Compound, Space group, System, Method, Result
Mo3SnS7Te, "P3m1, trigonal", "Sb replacing Mo (SbMo) (site 1 of 3), 16.7% Sb-doped", r²SCAN+rVV10, a-axis lattice constant 3.365 angstrom; length of lattice vector c 25.17 angstrom; average bond length at the dopant site (6 nearest neighbors) 2.611 angstrom; change in average atomic volume 2.936 %
RbAuZnS2, "C2/m, monoclinic", "As replacing S (AsS), 1 out of 12", r2SCAN meta-GGA, a-axis lattice constant 5.900 angstrom; length of lattice vector b 13.26 angstrom; length of lattice vector c 6.440 angstrom; average bond length at the dopant site (3 nearest neighbors) 2.446 angstrom; change in average atomic volume -0.186 %